{"compound": "lanthanum antimonide La5Sb3", "space_group": "P6_3/mcm", "method": "r2SCAN", "density of states within about 0.4 eV of the Fermi level [states/eV per atom]": 0.938}
{"compound": "In6N5P", "space_group": "P3m1", "method": "TPSS", "density of states within about 0.4 eV of the Fermi level [states/eV per atom]": 0.068}
{"compound": "Sr2AsH", "space_group": "P4/mmm", "system": "neutral As vacancy, 32-atom cell", "method": "PBEsol", "density of states within about 0.4 eV of the Fermi level [states/eV per atom]": 0.149}
{"compound": "Co2NiRuSi8", "space_group": "Fmmm", "method": "LDA", "density of states within about 0.4 eV of the Fermi level [states/eV per atom]": 0.355}
{"compound": "AlB2-type TiB2", "space_group": "P6/mmm", "method": "r2SCAN", "density of states within about 0.4 eV of the Fermi level [states/eV per atom]": 0.122}
{"compound": "Si3C", "space_group": "P-4m2", "system": "neutral C on the Si site (next to 2 C), biaxial ε∥ = +1.2% on (001), 32 atoms/cell", "method": "LAK", "density of states within about 0.4 eV of the Fermi level [states/eV per atom]": 0.082}
{"compound": "GeSi3C3Sn", "space_group": "P3m1", "system": "N at the C position (next to 4 Si), x_N = 16.7%", "method": "r2SCAN", "density of states within about 0.4 eV of the Fermi level [states/eV per atom]": 0.147}
{"compound": "hafnium zirconium titanium nitride Hf2ZrTi2N5", "space_group": "R3m", "system": "Ta at the Zr position, 1 in every 4 substituted", "method": "LDA", "density of states within about 0.4 eV of the Fermi level [states/eV per atom]": 0.338}
{"compound": "Ti2CoNiSi2", "space_group": "Pmn21", "system": "Hf substituting for Ti (site 2 of 2), 25% Hf", "method": "PBE", "density of states within about 0.4 eV of the Fermi level [states/eV per atom]": 0.695}
{"compound": "Si7C", "space_group": "Amm2", "method": "GFN1-xTB (tight binding)", "density of states within about 0.4 eV of the Fermi level [states/eV per atom]": 0.173}
{"compound": "PtAgCuIn", "space_group": "Pmmm", "system": "Zn substituting for Pt, 12.5% Zn", "method": "vdW-DF-cx", "density of states within about 0.4 eV of the Fermi level [states/eV per atom]": 0.346}
{"compound": "zirconium aluminum carbide Zr5Al2C3", "space_group": "R-3m", "system": "Ta at the Zr position (site 1 of 3), x_Ta = 6.67%", "method": "PBEsol", "density of states within about 0.4 eV of the Fermi level [states/eV per atom]": 0.346}